DFT results

* calcium scandium plutonium oxide Ca2ScPuO6 (P21/c, No. 14): r²SCAN plutonium site moment 2.72 μB
* MnNiPd14 intermetallic (P4/mmm, No. 123): r²SCAN net spin moment 0.62 μB/atom
* lanthanum cobalt oxide La4CoO8 (Cmmm, No. 65): r2SCAN+U shifted to the HSE06 gap calculated absorption threshold measured from the band-gap energy 0.27 eV, energy at which direct absorption first reaches 10 per micrometre 3.20 eV, direct contribution to the absorption coefficient at 589 nm 0.00 per μm, η_max of an ideal 0.5 μm thick solar cell (direct transitions only) 8.8 %
* lanthanum actinium nitride LaAcN2 (R-3m, No. 166): r²SCAN distance between the nearest lanthanum and nitrogen atoms 2.68 angstrom, distance between the nearest actinium and nitrogen atoms 2.74 angstrom